formula; system; theory; remark; nuclear quadrupole coupling constant for niobium-93 [MHz]; asymmetry of the EFG tensor
silicon; Nb_Si, charge 0, spin 1/2, about D2d symmetry, nucleus: Nb with 4 Si at 2.51 to 2.52 Å, part of the defect and with the most spin; HSE06; not checked against measurements; -43.3; 0.00